Nb2TaSrO6 (#38) by GGA-PBEsol → calculated energy gap 0.00 eV
rhombohedral AlLaO3 by r²SCAN+rVV10 → calculated energy gap 4.36 eV [experiment: band gap = 5.6 eV (perovskite)]
Hf2ZnMgO6 (#146), (0001) plane strained biaxially by -2.4%, remaining dimensions unchanged by HSE06@PBE → calculated energy gap 6.71 eV
InHF2 (P4/mmm), -2.4% biaxial strain in the (001) plane by HSE06@PBE → calculated energy gap 2.51 eV